Computed values

When C₁₁H₇Cl₃N₂O (space group P1̄) is calculated with r2SCAN+rVV10, the number of electrons in occupied 2p states per C atom is 2.6, the occupied C 2p band center relative to the valence band maximum is -5.25 eV, the number of electrons in occupied 1s states per H atom is 0.7, the occupied H 1s band center relative to the valence band maximum is -6.49 eV, the number of electrons in occupied 2p states per O atom is 4.6 and the occupied O 2p band center relative to the valence band maximum is -3.39 eV.